Compound, Space group, Method, Calculated Eg [eV], experiment
diyttrium carbide, P-3m1, LDA+SOC, 0.00, "Y2C (R-3m): band gap = 0 eV (metallic, no gap)"
ordered Cd0.8Zn0.2Se0.2Te0.8, I-4m2, vdW-DF3-opt1, 0.45, -
Ba3MgO4, R-3c, HSE12s, 3.57, -
Cu3Y2LaO6, C2/m, N12, 2.88, -